Calculated properties

DFT-LDA run on alpha-Sn, pressurized to 3 GPa finished: DOS within ~0.2 eV of E_F = 0.074 states/eV per atom
PET-OMat-S (machine-learned potential) run on ordered W0.375Mo0.625N in P3m1, under biaxial strain of +3% in the (0001) plane, other dimensions fixed finished: E_strain = 35.48 meV/atom, mean in-plane stress (negative in compression) = 17.59 GPa
DFT-LDA run on W2MoSi6 in C222 finished: maximum first-shell bond length around silicon = 2.662 Å
DFT (PBE) run on WMoS4, sheet, +0.5% biaxial strain in its plane finished: E_vac − E_CBM = 4.18 eV
DFT (PBEsol) run on EuGe2-type CaSi2 finished: heat of formation = -0.41 eV atom⁻¹ [experiment: CaSi2 (C12, R-3m): formation enthalpy = -151 kJ/mol, or -0.522 eV/atom (298 K)]
DFT (PBEsol) run on Fe2Co3Ni3 in P4mm finished: atomic volume = 10.6 Å³ per atom
RPBE run on Cd6S5Se in Cm, (001)-plane biaxial strain: +1% finished: E_strain = 1.074 meV/atom, mean in-plane stress (negative in compression) = 0.626 GPa
rev-vdW-DF2 run on ReNbTe4 (rhenium niobium telluride) in P3m1, pressurized to 1.5 GPa finished: DOS within ~0.2 eV of E_F = 0.754 states/eV per atom, DOS spin polarization near E_F = 22.26 %, maximum atom-resolved spin moment = 0.650 μB